Calculated properties

compound  symmetry  case  method  result
RbNa4I5  C2/m  (110) surface, 8.8 Å film  r²SCAN  IP 6.1 eV
Y3Zn2Ga  P4/mmm  neutral Y-on-Zn antisite, 24-atom cell  r²SCAN  average outward displacement of the defect's nearest neighbors 0.145 Å; maximum displacement of a host atom from its unrelaxed position 0.198 Å
ordered In0.8Al0.2As0.1P0.1Sb0.8  No. 21  -  MS-B86bl  formation energy referenced to the I-4m2 phases of In4AlPSb4 and In4AlAsSb4 -0.440 meV atom⁻¹
RhPt5In2  No. 55  neutral platinum antisite on the rhodium site, calculated in a cell of 32 atoms  HISS  D(E) averaged from about 0.4 eV below to about 0.4 eV above EF 0.536 states/eV per atom